DFT results

[PET-OMAD-S (machine-learned potential)] tetragonal Ag2CoAl in P4/mmm, no. 123: minimum optical phonon frequency ω_min at the Γ point (imaginary modes negative) = 99.04 cm-1
[PBE+D3(BJ)] ZnSn3O4 in I4mm, -1% uniaxial strain along [001]: minimum optical phonon frequency ω_min at the Γ point (imaginary modes negative) = 78.11 cm-1, average high-frequency dielectric constant = 7.589, n∞ (orientational average) = 2.755
[PW91] NiO2 (nickel dioxide), 2D slab, +3% biaxial strain in its plane: minimum optical phonon frequency ω_min at the Γ point (imaginary modes negative) = 459.6 cm-1
[PBEsol] cubic Sn4SeS3 in Pm-3m, no. 221: minimum optical phonon frequency ω_min at the Γ point (imaginary modes negative) = -26.77 cm-1
[PET-OMat-S (machine-learned potential)] tetragonal Zn2SiO4 (zinc silicate) in I-42m, no. 121: minimum optical phonon frequency ω_min at the Γ point (imaginary modes negative) = 135.7 cm-1
[CHGNet 0.3.0+D3(BJ) (machine-learned potential)] WSSe in P-3m1: minimum optical phonon frequency ω_min at the Γ point (imaginary modes negative) = 19.09 cm-1
[PBEsol] orthorhombic NaNO2 (sodium nitrite) in Imm2, no. 44, -0.8% uniaxial strain along [001]: minimum optical phonon frequency ω_min at the Γ point (imaginary modes negative) = 129.2 cm-1, average high-frequency dielectric constant = 2.285, n∞ (orientational average) = 1.512; vs measured: unstrained NaNO2 (Imm2): refractive index = 1.651 (single crystal, greatest principal value, typical value)
[SevenNet-l3i5 (machine-learned potential)] rhombohedral Y2Sc2AlN5 in R3m, no. 160: minimum optical phonon frequency ω_min at the Γ point (imaginary modes negative) = 97.51 cm-1
[PBEsol] Ga3AlN4 in P-43m, -2% biaxial strain in the (001) plane: minimum optical phonon frequency ω_min at the Γ point (imaginary modes negative) = 189.0 cm-1, average high-frequency dielectric constant = 5.444, n∞ (orientational average) = 2.333, double refraction (ne − no) = 0.013
[r2SCAN] tetragonal HfZrCN in P4/mmm, no. 123, at 4.5 GPa: minimum optical phonon frequency ω_min at the Γ point (imaginary modes negative) = 189.4 cm-1
[PBE+D3] trigonal Ga4Te3S in P3m1, no. 156: minimum optical phonon frequency ω_min at the Γ point (imaginary modes negative) = 17.22 cm-1
[PBE] trigonal Cd2SeTe in P3m1, no. 156: minimum optical phonon frequency ω_min at the Γ point (imaginary modes negative) = 30.26 cm-1
[PET-OMAD-S+D3(BJ) (machine-learned potential)] FeOCl-type titanium nitride bromide: minimum optical phonon frequency ω_min at the Γ point (imaginary modes negative) = 70.03 cm-1
[CHGNet 0.3.0 (machine-learned potential)] tetragonal CaSrO4 in I422, no. 97, +3% uniaxial strain along [001]: minimum optical phonon frequency ω_min at the Γ point (imaginary modes negative) = 72.23 cm-1
[MACE-MPA-0 (machine-learned potential)] CuVS2 in P-3m1 (remark: not the ground state): minimum optical phonon frequency ω_min at the Γ point (imaginary modes negative) = 26.06 cm-1
[PBE] rocksalt scandium arsenide, -2% biaxial strain in the (001) plane: minimum optical phonon frequency ω_min at the Γ point (imaginary modes negative) = 222.9 cm-1